Calculated properties

* ordered Ga0.5Al0.5Sb0.75P0.25 (Pm, monoclinic): r2SCAN (remark: doubtful: it includes the strain energy of another functional's geometry) formation energy referenced to the R3m phases of GaAlSb2 and GaAlP2 44.84 meV/atom